Calculated properties

r2SCAN+rVV10 gives clean α-Al2O3(0001) with an adsorbed S atom (coverage 0.73 per nm²) a shortest S(adsorbate)-Al(surface) bond length of 2.20 Å and a shortest S(adsorbate)-O(surface) bond length of 1.81 Å. r2SCAN+rVV10 predicts that SOCl2 adsorbed on bare RuAl(110) (coverage 1.00 per nm², intact) (remark: partly dissociated, with a bond stretched by over 18%; at best metastable, as a reacted form is lower in r2SCAN+rVV10) has a shortest S(adsorbate)-Al(surface) bond length of 2.57 Å, a shortest Cl(adsorbate)-Ru(surface) bond length of 2.37 Å, a shortest O(adsorbate)-Ru(surface) bond length of 2.09 Å, a largest Δr(S–Cl) upon adsorption of 0.482 Å and a largest Δr(S–O) upon adsorption of 0.101 Å.